Calculations on SrPbCu2P2 (space group P-3m1) with PBEsol yield an atomic volume of 19.7 Å³/atom.
Calculations on Mg₄SnGe₃N₈ (space group P1, No. 1) with r²SCAN yield an atomic volume of 12.3 Å³/atom.
With vdW-DF2, we obtain for Ta₄PdPt₅ (space group Amm2, No. 38) an atomic volume of 17.8 Å³/atom.
With optPBE-vdW, we obtain for HfPSe (space group Immm) an atomic volume of 19.2 Å³/atom.